At the optPBE-vdW level, Sn3RhLa(100) (No. 107) (9.5 Å thin film) (remark: doubtful: it includes the strain energy of another functional's geometry) shows a surface energy of 0.77 J/m². At the r2SCAN+D3(BJ)-ATM level, a N_O center (2-fold site) in Ga2Ca3O6 (No. 139) (16.7% N substitution) shows a net spin moment of the cell of 1 μB and a largest spin moment on one atom of 0.705 μB. At the r2SCAN meta-GGA level, WTa6C7(001) (No. 12) (13.9 Å thin film) shows a surface energy of 2.37 J/m². At the r2SCAN meta-GGA level, a Sn_Al center (4-fold site) in Al2Ag2Sr (No. 67) (1 in every 12 substituted) shows a density of states within about 0.4 eV of the Fermi level of 0.445 states/eV per atom.